Simulation summary

r2SCAN ΔSCF on r2SCAN+rVV10 geometries gives a surface Ge atom (bonded to 4 Ge, and to Al of the adsorbate; 1.9 Å below the adsorbate-free surface's top heavy atom) beside the adsorbed product of the step AlMe2* → AlMe* + Me* (earlier: AlMe3 monomer dissociates at its bond to Me) on bare Ge(100), with buckled dimers (p(2×2)) (coverage 0.78 per nm²) (remark: its lab check passed, but had no case like this; a 3p hole stands in for the 3d one; the product may have lower forms) a core-level Ge 3d5/2 binding energy (from the vacuum level of the adsorbate-free surface, calibrated to one measured line) of 33.52 eV, a core-level Ge 3d5/2 binding-energy shift (relative to the substrate's own line) of -0.28 eV, an initial-state part of the Ge 3d5/2 shift (relative to the substrate's own line) of -0.25 eV and a final-state (screening) part of the Ge 3d5/2 shift (relative to the substrate's own line) of -0.03 eV.

hybrid DFT (HSE06) gives interstitial Rh in α-Al2O3 (space group R-3c) (charge +1, spin 1, about S6 symmetry, nucleus: Al with 6 O at 1.83 to 1.98 Å, 3.7 Å from the atom with the most spin, mean of 6 alike) a quadrupole coupling eQVzz/h of ²⁷Al of -3.75 MHz, a field-gradient asymmetry η of 0.62, a net spin on the atom (in its Voronoi cell) of 0.003 electrons, a net s spin on the atom (in its PAW sphere) of 0.001 electrons, a net p spin on the atom (in its PAW sphere) of 0.001 electrons and a net d spin on the atom (in its PAW sphere) of 0.001 electrons.

HSE06 on r2SCAN geometries predicts that a Ga atom (with a share of the trapped electrons; neighbours O at 1.90, 1.96 and 2.08 Å; nearest metal In at 2.66 Å; 1.69 Å from the defect) at an O vacancy holding one H (charge -1; as H on metal; the missing O was bonded to 1 In and 2 Ga; nearest metals Ga at 1.7 Å, In at 1.9 Å, Ga at 2.1 Å, Ga at 3.1 Å and Ga at 3.6 Å) in In-Ga-O in the amorphous phase (In:Ga at. ratio 1:5) (remark: such values missed their lab check; a learned potential made the glass; metals trap two of the electrons, and in HSE06 such forms are almost never as stable as charge +1) has a quadrupole coupling C_Q of ⁷¹Ga of -38.6 MHz and a field-gradient asymmetry η of 0.43.

HSE06 (relaxed in HSE06) predicts that interstitial H in a non-crystalline In-Ga-Zn mixed oxide (In:Ga:Zn = 1:1:2 by moles of metal) (simulation cell of 162 atoms, sample ID 1, Fermi level at the conduction band bottom, energies vs. ½H2) (remark: a learned potential made the glass; the activation energy is too high, to judge by measurements) has a lowest formation energy plus long-range migration barrier (charge +1) of 0.30 eV.

harmonic transition-state theory on r2SCAN+rVV10//rev-vdW-DF2 gives the reaction SiBr3N(CH3)2* → SiBr2N(CH3)2* + Br* on Si-terminated Mo5Si3(110) (remark: the same calculation in rev-vdW-DF2 missed its lab check on barriers) a log10 of the forward rate constant in s⁻¹ (200 °C) of 8.0, a log10 of the forward rate constant in s⁻¹ (300 °C) of 8.7, a log10 of the forward rate constant in s⁻¹ (400 °C) of 9.2, a log10 of the backward rate constant in s⁻¹ (300 °C, per site at unit coverages) of -6.3 and a log10 of the reaction probability per collision from the gas (300 °C) of -3.7.

r2SCAN+rVV10 predicts that the etch step H(g) → H (on the site's neighbour N), with the surface's Si-N parted (the first reaction of H• near the Si-N back bond of (*N)2SiF2; once the site has reacted with 1 HF) on amorphous Si3N4 with 4.3 F and 4.3 NH per nm² (near the site: one N that starts bonded to Si at 1.72, Si at 1.74 and Si at 1.77 Å, 1.16 nm² cell) (remark: one patch of a glass that a learned potential made; one site of one small amorphous model; the surface is metastable, as it has a lower form) has a N-H distance at the transition state (a bond that the reaction forms) of 1.25 Å and a lower bound on the transition state's imaginary frequency of 1063 cm-1.

HSE06 on r2SCAN+rVV10 geometries predicts that non-polar orthorhombic (Pbcn) HfO2 with N on 3.12% of the anion sites and compensating vacancies on 1.56% of the O sites (Hf32O61N2 cell, energetically most favorable orientation of this phase when held to the polar phase's (001) plane at -2% equibiaxial strain) (remark: not checked against measurements) has a theoretical band gap (counting any defect levels) of 4.55 eV.

LDA on r2SCAN+rVV10 geometries gives a slab model of the antipolar orthorhombic Pbca HfO2 (010) surface (free-standing, 5 cation layers) (10.0 x 5.2 x 5.0 Å reference cell for hkl, uncovered surfaces) (remark: not checked against measurements; it may have no barrier to the lower form; only metastable) a surface energy (mean of both faces) of 2.04 J/m², an energy relative to the bulk monoclinic (P21/c) phase of 668.9 meV per cation and a magnitude of the difference between its faces' vacuum levels of 0.00 eV.

rev-vdW-DF2 predicts that Ir(C2H4)2(C5H7O2) on C2H5-precovered Ir(111) (5.0 C2H5 per nm²) (1.61 nm² cell, acac: acetylacetonate) (remark: this method missed its lab check on clean surfaces; it may split as it lands; it binds differently on the clean surface) has a change in adsorption energy from the clean surface (positive if weaker) of 1.70 eV.

binary-encounter-Bethe (BEB) theory on G0W0 levels//ωB97X-D3(BJ) gives gaseous PdOCl (name: chlorooxopalladium) (remark: not checked against measurements) a peak total electron-impact ionization cross section of 10.3 Å² and an electron energy at the peak of the ionization cross section of 81 eV.

r2SCAN+rVV10 predicts that the etch step (*O)SiF3 + HCl(g) + NH3(g) → *OH + NH3(g) + SiClF3(g) (HCl breaking the last Si-O back bond, with NH3 as the proton's relay; once the site has reacted with 2 HF) on OH-terminated amorphous SiO2 (4.1 OH nm⁻²) (scission of the 1.60 Å bond at the Si with starting bonds Si-F 1.56, 1.57, 1.57 Å and Si-O 1.60 Å, in-plane cell area 1.45 nm²) (remark: a proton is already shared or passed in the adsorbed state; one patch of a glass that a learned potential made; one site of one small amorphous model; the saddle covers only a later part of the step; the surface is metastable, as it has a lower form) has a zero-point correction to the activation barrier (from the adsorbed state) of -0.08 eV.

DFT (PBEsol) predicts that atomic C_ads on the (110) face of Al1 Ru1 (space group Pm-3m) ((5 4 -1) stepped surface, unreconstructed, step direction [1-11], terrace width 10.9 Å, one C every 10.3 Å along the step, C at the step bonding to 1 edge Ru, 1 terrace Ru, 1 Ru at the step base and 1 Al at the step base) (remark: converged only to about 0.04 eV) has a change in the work function from the clean surface's of 0.02 eV.

hybrid DFT (HSE06) gives the (In_Si–Sb_Si) defect complex in Si (most stable configuration of each charge state) a relaxation volume (charge 0) of 22.6 Å³, a slope of the formation energy with tensile biaxial strain in the (001) plane (charge 0) of -174 meV/%, a slope of the formation energy with tensile strain under uniaxial stress along [110] (charge 0, minimum over orientations) of -86 meV/% and a slope of the formation energy with tensile strain under uniaxial stress along [110] (charge 0, maximum over orientations) of -76 meV/%.

ωB97M-V/SMD//B3LYP-D4 predicts that the aqueous cleavage of the Al-N bond of Al(OH)2(H2O)-NH2 (a cluster model of AlN) by HCl (3 further explicit waters, etchant at 1 mol/L, its parts already together, a path on which the metal first binds the new group) (remark: this method missed its lab check; the metal has fewer neighbors than in many solids, so may react far more easily than its film; the metal may hold too few waters; ωB97M-V's barriers on metals are below measured ones) has a Gibbs energy barrier at 25 °C (largest rise from the reactants or any minimum reached first) of 43.5 kJ/mol and a log10 of the Eyring rate per bond in s⁻¹ (25 °C, 1 mol/L of preassociated etchant) of 5.2.

HISS gives interstitial O near the interface of HfO2/SiO2 on Si(001) (0.1 Å into the amorphous SiO2 from interface 2, the first interface of SiO2 with HfO2, bonded to 1 Hf + 1 O + 1 Si at charge 0, bonded to 1 Hf + 1 Si at charge -2, Fermi level at the VBM of Si, against O2 molecules) (remark: one site in one model; the defect moves or rebonds away from this site; its depth differs with its charge; not checked against measurements) a formation energy (charge -2) of -1.62 eV.

r2SCAN+rVV10 gives fluorinated anatase TiO2(101), with 5.2 terminal F and 5.2 bridging F per nm², after adsorbing 1.7 HF per nm² (cell area 1.16 nm²) (remark: a rebuilt layer, which a real surface needn't reach; from a provisional projection) a mean ICOHP of the intact back bonds to F, O before the modification (lifted surface Ti bonded to 1 F of the added atoms) of -3.52 eV and a mean ICOHP of the intact back bonds to F, O after the modification (lifted surface Ti bonded to 1 F of the added atoms) of -2.80 eV.

PBE0-D3(BJ)/SMD//B3LYP-D4 predicts that the aqueous HCl + Mo(O)2(OH)(NHMo(O)2(OH)) reaction that gives Mo(O)2(OH)(NH2) + Mo(O)2Cl(OH) (1 mol dm⁻³ in pure water, undissociated forms, no explicit solvent) (remark: checked against only a few measurements) has a Gibbs energy of reaction at 25 °C of -78.9 kJ/mol.

DFT (r2SCAN) predicts that vacancy-assisted Cr migration in Ni1 Si2 (space group Fm-3m) (occupying the Ni lattice site, associated with a missing Ni atom) (remark: not checked against measurements) has a solute-vacancy binding energy (positive if they attract) of 0.06 eV.

DD-r2SCAN gives the (Ca_Ga–H_i) defect complex in monoclinic Ga2O3 (Ga site with 6 O ligands, mean bond length 2.00 Å, net spin moment 1 μB when the charge is +1 and 0 μB when it is 0) (remark: the carrier changes its orbital on the way; the host also self-traps holes; from an extrapolated curve; such barriers missed their lab check, and real ones can be far lower) a classical capture barrier from the configuration-coordinate curves (hole capture at charge 0) of 0.00 eV.

HSE06 on r2SCAN geometries predicts that an O atom (bonded to 3 In and 1 Ga at 1.87 to 2.43 Å) in a-InGaZnO (In:Ga:Zn = 5:1:6) (melt-quench model no. 7, without defects) (remark: such values missed their lab check; a learned potential made the glass) has a quadrupole coupling C_Q of ¹⁷O of -3.90 MHz.

r2SCAN on r2SCAN+rVV10 geometries gives a Si atom (bonded to N and 3 C) of intact adsorbed SiMe3(NMe2) on bare InP(110) (coverage 0.68 per nm²) a Bader charge of Si (ground state) of 2.85 e, a Bader charge of Si (with the core hole, counting its charge) of 2.02 e and an adsorbate's gain of Bader electrons with the core hole (which overstates the charge transfer) of 0.14.

HSE06 ΔSCF on r2SCAN+rVV10 geometries predicts that a surface C atom (bonded to 3 C, and to S of the adsorbate; 0.1 Å above the adsorbate-free surface's top heavy atom) beside reacted EtSH (split into C2H5S (on C) and H (on C)) on clean diamond(100)-(2×1) surface with symmetric dimers (surface concentration Γ = 0.99 nm⁻²) (remark: its lab check passed, but had no case like this; other products may be lower) has a core-level C 1s binding energy (from the vacuum level of the adsorbate-free surface, calibrated to one measured line) of 291.13 eV and a core-level C 1s binding-energy shift (relative to the substrate's own line) of 0.13 eV.

hybrid DFT (HSE06) gives the (Si_Hf–Si_Hf) defect complex in ordered Hf0.5Zr0.5O2 (space group Pc) (polar orthorhombic phase, Hf and Zr in alternate (001) planes, charge +1, spin 1/2, about C1 symmetry, nucleus: Zr with 7 O at 2.09 to 2.29 Å, 3.7 Å from the atom with the most spin) (remark: a lower, rearranged state exists; the isotropic part lacks core polarization) an axial ⁹¹Zr hyperfine coupling b (A∥ = a + 2b) of -0.32 MHz.

hybrid DFT (HSE06) gives the (N_O–H_i) defect complex in Mg1 O1 (charge -1, spin 1/2, about Cs symmetry, nucleus: Mg with 1 H at 1.88 Å and 6 O at 2.08 to 2.19 Å, 1.88 Å from the atom with the most spin, mean of 2 alike) (remark: this charge is never the stable one; the isotropic part lacks core polarization) a principal ²⁵Mg hyperfine value (smallest in size) of 1.21 MHz, a principal ²⁵Mg hyperfine value (middle in size) of 3.23 MHz and a principal ²⁵Mg hyperfine value (largest in size) of 3.24 MHz.

DFT (PBEsol) gives Mn hopping between interstitial positions in rhombohedral LaAlO3 (space group R-3c) (path: the lowest for long-range travel, charge +2) (remark: rough, as the host's stress is far from linear; a rival form or path lies close; the supercell may bias an open shell's anisotropy; not checked against measurements) a slope of the migration barrier with tensile biaxial strain in the (001) plane of -157 meV/%, a slope of the migration barrier with tensile strain under uniaxial stress along [100] (minimum over orientations) of -234 meV/% and a slope of the migration barrier with tensile strain under uniaxial stress along [100] (maximum over orientations) of 159 meV/%.

DFT (r2SCAN) predicts that an O atom (bonded to 3 In and 1 Ga at 2.00 to 2.37 Å) in a-InGaZnO (In:Ga:Zn = 2:3:1) (melt-quench model no. 6, without defects) (remark: such values missed their lab check; a learned potential made the glass) has a quadrupole coupling C_Q of ¹⁷O of 2.51 MHz and a field-gradient asymmetry η of 0.35.

hybrid DFT (HSE06) predicts that O vacancy with 2 added F atoms near the amorphous Al2O3/amorphous InGaZn4O7 interface (within non-crystalline Al2O3, 0.2 Å from interface no. 1) (remark: one site in one model; a metastable level; the glass itself may hold the carrier; involves a charge at which the stack's own anions bond to each other; this method missed its lab check) has a transition level above valence band of amorphous InGaZn4O7 (+2/+1) of 0.70 eV.

transition-state theory on r2SCAN+rVV10 gives an individual Ti adatom at the Cu(111) B-step with triangular microfacets (remark: this method missed its lab check on barriers; the prefactor is assumed, and may be tenfold off) a rate per path of descending the step by exchange (25 °C) of 4.8e+08 s⁻¹, a rate per path of descending the step by exchange (100 °C) of 2.5e+09 s⁻¹, a rate per path of descending the step by exchange (250 °C) of 1.7e+10 s⁻¹ and a rate per path of descending the step by exchange (400 °C) of 4.7e+10 s⁻¹.

r2SCAN+rVV10 predicts that an As dangling bond (back-bonds to one As, one Ga and one In) near Al2O3 on In0.5Ga0.5As(001) with an As-terminated surface (1.4 Å into the In0.5Ga0.5As from interface 2, the lower As-terminated (001) face of In0.5Ga0.5As against Al2O3, total charge 0, reaction: among the atoms of As-H + HCl, a step that breaks As-H, As-H and Ga-As and forms As-As and H-H) (remark: one path at one site in one model; a more direct path may be much lower; not checked against measurements) has a forward barrier of 1.71 eV and a reverse barrier of 0.74 eV.

r2SCAN ΔSCF on r2SCAN+rVV10 geometries predicts that a surface Si atom (bonded to 4 Ni and Si, and to Si of the adsorbate; 0.2 Å above the adsorbate-free surface's top heavy atom; one of 2 alike) beside intact adsorbed SiF2 on clean (010)-oriented NiSi surface (Pnma convention, b shorter than a and c) (surface concentration Γ = 0.89 nm⁻²) (remark: its lab check passed, but had no case like this; the thin slab distorts; the surface is metastable, as it has a lower form; at best metastable, as a reacted form is lower) has a core-level Si 2p3/2 binding energy (from the Fermi level, calibrated to one measured line) of 99.01 eV, a core-level Si 2p3/2 binding-energy shift (relative to the substrate's own line) of -0.56 eV, an initial-state part of the Si 2p3/2 shift (relative to the substrate's own line) of -0.55 eV and a final-state (screening) part of the Si 2p3/2 shift (relative to the substrate's own line) of -0.01 eV.

transition-state theory on r2SCAN+rVV10 with PBEsol's prefactor predicts that a single Mn adatom at an A step (with a square microfacet) of Ru(0001) (remark: this method missed its lab check on barriers; the slab's magnetism may be an artefact) has a rate per path of hopping on the terrace (25 °C) of 1.6e+10 s⁻¹ and a rate per path of hopping on the terrace (100 °C) of 4.4e+10 s⁻¹.

DFT (r2SCAN) gives Te_O in bixbyite In2O3 (total magnetization (μB): 1 for q = +3, 0 for q = +2, metastable minimum for q = +3) (remark: it has rearranged away from the named sites; one charge is never the lowest (negative U); such values missed their lab check) an effective phonon energy (charge +3, along the +3/+2 configuration coordinate) of 13 meV, a relaxation energy (charge +2, from the geometry of charge +3) of 0.88 eV, a Huang Rhys factor (charge +2, from the geometry of charge +3) of 67, an effective phonon energy (charge +2, along the +3/+2 configuration coordinate) of 10 meV and an emission width at 0 K (electron capture at charge +3) of 0.34 eV.